Calculated properties

* amorphous multicomponent oxide with In, Ga and Zn cations in a mole ratio of 10:1:1, O atom (bonded to 3 In and 1 Ga; 2.62 Å from the defect) at an O vacancy holding two H (charge 0; as two H on metals; the missing O was bonded to 3 In and 1 Ga; nearest metals Ga at 1.8 Å, In at 2.3 Å, In at 2.4 Å, In at 2.5 Å and In at 3.6 Å): r2SCAN (remark: such values missed their lab check; a learned potential made the glass; includes a lasting rearrangement of the glass) ¹⁷O quadrupole coupling C_Q (eQV_zz/h) -1.61 MHz, EFG asymmetry parameter η 0.16
* β-Si3N4(0001) carrying 6.0 nm⁻² F and 6.0 nm⁻² NH, one impact of a neutral 25 eV Ar atom, incident along the normal, on a line that passes 0.15 Å from H 0.7 Å above the top and 0.52 Å from N 0.2 Å below the top, slab at 0 K, at the moment of the greatest force on the projectile: HSE06 on r2SCAN geometries (remark: not checked against measurements; one trajectory, not a mean) potential energy with respect to the substrate at rest and the projectile at infinite separation 11.79 eV
* Si, (Bi_Si + Te_Si) complex, net spin 0 μB at charge +3 and 1 μB at charge +2: DD-r2SCAN (remark: one charge is never the lowest (negative U); the pair isn't bound at some charges) (3+/2+) charge transition level above the VBM 0.09 eV, (3+/2+) charge transition level below the CBM 1.06 eV
* monoclinic ZrO2 (P2_1/c, monoclinic), (Ca_Zr + Si_Zr) complex, charge -1, spin 1/2, about C1 symmetry, nucleus: Si with 4 O at 1.62 to 1.69 Å, part of the defect, 3.0 Å from the atom with the most spin: HSE06 (remark: this charge is never the stable one) net spin within the atom's Voronoi cell -0.004 electrons, PAW-sphere s spin population of the atom -0.001 electrons, p-orbital spin population in the atom's PAW sphere -0.003 electrons, integrated d spin density inside the atomic PAW sphere 0.001 electrons
* the reaction AlF2* → AlF* + F* on Al/Ru-terminated RuAl(110): rev-vdW-DF2 (remark: this method missed its lab check) Ea from the adsorbed reactant 0.45 eV
* GaInZnO4 (R3m, rhombohedral), Gd_Ga center, ordered model, neutral, 1e20 defects/cm³, averaged over directions: PBEsol (partly with r2SCAN force constants) + T-matrix and Boltzmann transport (remark: the same calculation in r2SCAN missed its lab check; the real, disordered material conducts heat much less well) phonon heat conductivity at a temperature of 200 K 29.3 W/(m·K), phonon heat conductivity at a temperature of 400 K 13.4 W/(m·K), phonon heat conductivity at a temperature of 600 K 8.87 W/(m·K)
* cubic diamond (Fd-3m) with 0.781% substitution of C by Sn (dopant density 1.4×10²¹ cm⁻³), periodic array of neutral dopants, at the undoped r2SCAN lattice, no spin-orbit coupling: TASK on r2SCAN geometries (remark: not checked against measurements) shift of the valence band maximum on doping, referenced to the host atomic cores 0.387 eV, retained spectral weight at the valence band maximum (VBM) 65 %, Sn share of the VB edge 12 %, EC(doped) − EC(undoped) with the host cores aligned -0.004 eV, retained spectral weight at the conduction band minimum (CBM) 95 %, Sn character at the bottom of the conduction band 2.6 %
* isolated Pt adatom on strained Cu(100) (in-plane εxx = εyy = −1.5%): transition-state theory on RPBE with r2SCAN+rVV10's prefactor (remark: not checked against measurements) k_hop per path along the easiest direction (T = 25 °C) 0.0054 s⁻¹, k_hop per path along the easiest direction (T = 100 °C) 4.8 s⁻¹, k_hop per path along the easiest direction (T = 250 °C) 11000 s⁻¹, k_hop per path along the easiest direction (T = 400 °C) 800000 s⁻¹
* zinc blende BN, (S_N + v_N) complex, charge +1, spin 1/2, about Cs symmetry, nucleus: B with 3 N at 1.54 to 1.66 Å and 1 B at 2.00 Å, 2.71 Å from the atom with the most spin: r2SCAN on HSE06 geometries (remark: a lower, rearranged state exists; in a test radical the isotropic part was over 25% off the all-electron value) isotropic ¹¹B hyperfine coupling constant 70.7 MHz, ¹¹B anisotropic hyperfine constant b (A∥ = a + 2b) 9.98 MHz
* GaP, (N_P + O_P) complex, charge 0, spin 1/2, about Cs symmetry, nucleus: Ga with 1 N at 2.02 Å and 3 P at 2.38 to 2.40 Å, 3.35 Å from the atom with the most spin: DD-PBE0 on HSE06 geometries net spin within the atom's Voronoi cell 0.017 electrons
* Cr at the coincidence interface of Mo(110) with bcc Ta(110), substituting on the most compressed Mo site, one solute atom per 0.63 nm², matched at 9:8 surface cells, rotated by 19.5°, Ta strained by 1.1% and 1.1%: r2SCAN (remark: not checked against measurements; an idealized interface, with no sites tried inside the Ta; an atom of the conductor has entered the other material) solute segregation energy, referenced to a substitutional site in bulk Mo (negative values favour segregation) -0.01 eV
* an O vacancy with added H near the interface of amorphous HfO2 on amorphous Al2O3, 5.5 Å into the amorphous HfO2 from interface 1: HISS (remark: one site in one model; a metastable level in HSE06; the passivant doesn't stay bonded at the defect; includes a wider rearrangement of the stack; its depth differs with its charge; the same calculation in HSE06 missed its lab check) ε(+2/+1) − E_VBM, a-HfO2 2.65 eV